Calculated properties

Compound & System & Theory & min. d(H–Zr), adsorbate H to surface Zr [Å] & Largest change in germanium-hydrogen bond length on adsorption [Å] \\
\hline
GeH4 adsorbed on hydroxylated monoclinic ZrO2(-111), with 4.5 bridging OH per nm² & coverage 0.75 per nm², intact & r2SCAN+rVV10 & 2.48 & 0.014 \\